DFT results

Formula & Symmetry & Case & Theory & Harmonic average of the effective mass of holes over crystal directions [m_e] & Energy relative to the unstrained structure [meV/atom] & Uniaxial stress (tension positive) [GPa] \\
\hline
hexagonal PbCdSe2 & #186 & -3% uniaxial strain along [11-20] & DFT-LDA & 1.056 & 2.218 & -0.870 \\